| formula | symmetry | system | functional | remark | result |
|---|---|---|---|---|---|
| ordered Hf0.5Zr0.5O2 | Pc, no. 7 | W_Hf–O_i center, chemically ordered alloy, most stable configuration at every charge state | DFT (r2SCAN) | not checked against measurements | lowest eigenvalue of the elastic dipole tensor in charge state 0 (positive for lattice expansion) 2.1 eV; intermediate eigenvalue of the elastic dipole tensor in charge state 0 (positive for lattice expansion) 8.2 eV; largest eigenvalue of the defect force-dipole tensor at charge 0 (positive when the defect expands the lattice) 10.3 eV |
| rhodium interstitial in amorphous Al2O3 | - | charge state +1, EF at midgap, averaged over the lowest-energy site of each cell | DD-PBE0 on r2SCAN geometries | not checked against measurements; a learned potential made the glass | solution energy relative to a free rhodium atom -2.24 eV |
| fluorinated wurtzite ZnO(10-10), with 11.9 F per nm² | - | reaction Zn* + 2 F* + HCOOH(g) → Zn vacancy + ZnF(HCOO)(g) + HF(g) at a top Zn atom (originally bonded to 4 F and 1 O), 1.34 nm² cell | HSE06-D3(BJ)//r2SCAN+rVV10 | r2SCAN+rVV10 missed its lab check on which materials etch; the surface is metastable, as it has a lower form | overall reaction energy per removed atom 2.41 eV |
| a-Si2N2O | - | reaction Si-N + H2O → Si-OH + H-N of one molecule with one Si-N bond, saddle-point configuration, one Si–N bond (1.79 Å) picked for low saddle-point energy, attacked Si bound to 4 N, leaving N shared by 3 Si, angles of 93° and 156° with this bond | r2SCAN+rVV10 | a learned potential made the glass | imaginary frequency ν‡ with the rest of the glass network frozen 489 cm-1; Si···N separation of the attacked centre and the leaving atom 2.19 Å; Si–O distance (attacked atom to the molecule's O) 1.80 Å; separation of the migrating hydrogen from the molecule-derived oxygen 1.08 Å; distance of the transferred hydrogen atom from the leaving nitrogen atom 1.44 Å |
| GaN | - | Si_N, total spin moment of 0 μB in the +3 charge state and 1 μB in the +2 charge state | HISS | it has rearranged away from the named sites; one charge is never the lowest (negative U); the same atoms are lower as another defect; such barriers missed their lab check, and real ones can be far lower | Marcus barrier for electron capture in charge state +3 0.86 eV; hole capture barrier Eb (classical, CCD, initial charge state q = +2) 0.55 eV; Marcus-theory energy barrier to hole capture, initial charge +2 0.48 eV |
| NbCl5 + HI → NbCl4I + HCl (gas-phase protonolysis) | - | - | CCSD(T)//ωB97X-D3(BJ) | the same calculation in ωB97M-V missed its lab check on activation energies; its basis overbinds saddles with such heavy atoms, so the barrier is probably too low | Δ‡H at 298 K (singlet PES, referenced to separated reactants) 22.2 kJ mol⁻¹ |
| wurtzite Al0.67Sc0.33N with B on 8.33% of the cation sites | - | (0001) film at +3% biaxial strain, one quasi-random Al28Sc16B4N48 cell, single domain | r2SCAN+rVV10 | not checked against measurements | C11 278 GPa; C12 131 GPa; C13 123 GPa; C33 144 GPa; C44 120 GPa |
| Pca2₁ HfO2 with 12.5% Y on cation sites, compensated by vacancies on 3.12% of O sites | - | cell relaxed to zero stress, single Hf28Y4O62 SQS, all units switched together through Pbcm, oxygen penetrating the cation planes | DFT (r2SCAN) | the same calculation in r2SCAN+rVV10 missed its lab check; real films switch at far lower fields | intrinsic switching field from the maximum slope of the energy path, forward 23.9 MV/cm; ideal coercive field from the steepest point of the switching energy profile, backward 30.7 MV/cm |
| H loss from adsorbed CH3CHCH2 to give CH3CCH2* and H* on β-Mo2N(001) with Mo/N termination | - | - | RPBE//rev-vdW-DF2 | - | forward barrier Ea,fwd, referenced to the adsorbed reactant 0.50 eV; apparent activation barrier, referenced to the gas-phase reactant 0.31 eV |
| gas-phase dissociative electron attachment e⁻ + SnMe3(OCH2CF3) → SnMe2(OCH2CF3)⁻ + CH3 | - | - | ωB97M-V//ωB97X-D3(BJ) | not checked against measurements | 0 K thermochemical limit for the reaction 0.67 eV |
| Si at the coincidence-site-lattice (CSL) interface of Cu(111) and trigonal Ta2N(0001) with Ta termination | - | solute coverage 1 atom per 0.72 nm², 13:9 coincidence cell, 13.9° rotation, Ta2N strained -1.2% and -1.2% | DFT (r2SCAN) | not checked against measurements; an idealized interface, with no sites tried inside the Ta2N; the conductor would break within itself first | surface segregation energy E_seg^surf relative to substitution in bulk Cu, solute on the Ta2N fracture surface (negative if bound) -0.38 eV |
| Al3 Lu1 | Pm-3m | substitutional chlorine impurity at the aluminum site | DFT (PBEsol) | not checked against measurements | formation energy relative to the most stable Cl site in the extreme Al-rich limit, where a native defect has zero formation energy 0.74 eV; formation energy relative to the most stable Cl site in the extreme Lu-rich limit, where a native defect has zero formation energy 0.00 eV; defect formation energy relative to the lowest-energy Cl site, with chemical potentials halfway between their extremes 0.00 eV |
| clean TiN(100) | - | reaction [C4H10O3Si]H* + Ru(EtCp)2 → [C4H10O3Si]Ru(EtCp)* + EtCpH (Ru(EtCp)2 = bis(ethylcyclopentadienyl)ruthenium) at a full inhibitor layer of butyltrihydroxysilane (bound by Si(nBu)(OH)3 → SiC4H11O3* + ½ H2; 5.6 per nm²), 1.78 nm² of surface per supercell | rev-vdW-DF2//r2SCAN+rVV10 | not checked against measurements; from a constrained structure, not a true saddle | ΔE‡ relative to the separated reactants 8.52 eV |
| reaction Ir(acac)(CO)2* → Ir(acac)(CO)* + CO* on Ir(111) precovered with 6.2 CH3 per nm² | - | 1.61 nm² cell, acac: acetylacetonate | rev-vdW-DF2 | this method missed its lab check on clean surfaces' barriers | forward barrier Ea,fwd, referenced to the adsorbed reactant 0.41 eV; apparent activation barrier, referenced to the gas-phase reactant -1.30 eV; change in apparent activation energy relative to the clean surface, both measured from the gas phase 1.27 eV |
| self-trapped-hole peroxide state (q = +2) in amorphous InGaZnO4 quenched at 3 K/ps | - | within a few angstroms of one oxygen site at the valence band top, originally bonded to gallium at 1.80 Å and zinc at 1.91 and 1.98 Å, Fermi level at the conduction band bottom, relative to the film without the defect | HISS | a learned potential made the glass; not checked against measurements, and a related check on crystals missed; one site in one model | formation energy in charge state +2 4.65 eV |
| otherwise H-covered Si(001)-2×1, with one Sb atom just under the site | - | reaction Ge2H6(g) → GeH3* + GeH3* (dissociative adsorption) at the two atoms of one dimer (bare Si and bare Si), 2.36 nm² cell | transition-state theory on HSE06-D3(BJ)//r2SCAN+rVV10 | r2SCAN+rVV10 missed its lab check on barriers | log10(k/s⁻¹) from the adsorbed state at 800 °C 9.6; log10(k/s⁻¹) from the adsorbed state at 1000 °C 10.1 |
| 4H-SiC | P63mc | interstitial H, 4H polytype, charge -1, atom: Si with 1 H at 1.79 Å and 4 C at 1.89 to 1.96 Å, 1.8 Å from the defect | r2SCAN ΔSCF | such values missed their lab check; the frozen core may make Si's shifts 10 to 20% too large | silicon 2p core-electron binding energy minus its value at the same site in the defect-free lattice -0.50 eV; ΔEB(Si 2p) relative to the perfect-crystal Si site average -0.49 eV; initial-state Si 2p binding-energy shift with respect to the corresponding site in the pristine crystal -0.44 eV; core-hole screening component of the silicon 2p XPS chemical shift vs. the same crystallographic site in the defect-free crystal -0.06 eV |
| antipolar Pbca-Hf0.5Zr0.5O2 with 3.12% of the host cations replaced by magnesium and 1.56% of the oxygen sites left vacant to compensate | - | coherent with the (111) plane of the polar phase at -3% biaxial strain, in its own most stable orientation, one SQS supercell (Zr16Hf15MgO63) | DFT-LDA | not checked against measurements | ΔE vs. polar Pca21 film -22.1 meV per formula unit |
| gas-phase dissociative electron attachment e⁻ + 4-NCC6H4NH2 → C7H4N⁻ (SMILES N#Cc1cc[c]cc1) + NH2 | - | parent molecule: 4-aminobenzonitrile | PBE0-D3(BJ)//ωB97X-D3(BJ) | not checked against measurements | 0 K thermochemical limit for the reaction 2.89 eV |
| the gas-phase dissociative electron attachment e⁻ + Cu(nacnac)(PH3) → Cu(PH3)⁻ (as loosely held pieces) + nacnac | - | nacnac: N,N'-dimethyl-2,4-pentanediiminato | ωB97M-V//ωB97X-D3(BJ) | not checked against measurements | 0 K thermochemical limit for the reaction 3.30 eV |
| adsorbed CH3NH on Rh(111) | - | - | r2SCAN+rVV10//rev-vdW-DF2 | the same calculation in rev-vdW-DF2 missed its lab check; the slab's lower magnetic state isn't used | E_form (ref. CH4(g), NH3(g), H2(g)) 0.32 eV |
| added copper atom in densified amorphous SiO2 | - | q = 0, mean over supercells | PBEsol on r2SCAN geometries | not checked against measurements; the glass is a bond-switching model | Em for migration 10 Å away from the lowest-energy site 0.77 eV |
| amorphous Al2O3 surface with an OH density of 7.2 nm⁻² | - | Mo(C6H6)2 adsorbed on a full inhibitor layer of acetylacetone (enol) (bound by Hacac + OH* → C5H7O2* + H2O; 3.6 per nm²), less one molecule per cell,, 1.11 nm² of surface per supercell | transition-state theory on r2SCAN+rVV10 | not checked against measurements; a structure isn't fully relaxed; one patch of a glass that a learned potential made; the slab has a lower form; with estimated vibrations | activation energy for molecular desorption from the Arrhenius equation at 250 °C 0.43 eV; base-10 logarithm of the Arrhenius A factor for non-dissociative desorption in s⁻¹ at 250 °C 16.4; log10 of the first-order rate constant for molecular desorption in s⁻¹ at 150 °C 11.3; log10 of the first-order rate constant for molecular desorption in s⁻¹ at 250 °C 12.3; log10 of the first-order rate constant for molecular desorption in s⁻¹ at 350 °C 12.9 |
| AlN | - | Mn_Al, q = +2, S = 2/2, without phonon–carrier scattering, n_def = 1×10²⁰ cm⁻³ | PBEsol (partly with r2SCAN force constants) + T-matrix and Boltzmann transport | the same calculation in r2SCAN missed its lab check on dopants that give free carriers; the defect's scattering is probably a little low; leaves out scattering by the defect's spin or reorientation | mean defect-induced phonon scattering rate at 2 THz 0.37 ns⁻¹; mean defect-induced phonon scattering rate at 3 THz 2.2 ns⁻¹; mean defect-induced phonon scattering rate at 4 THz 9.2 ns⁻¹; mean defect-induced phonon scattering rate at 6 THz 100 ns⁻¹; mean defect-induced phonon scattering rate at 8 THz 95 ns⁻¹; mean defect-induced phonon scattering rate at 12 THz 150 ns⁻¹ |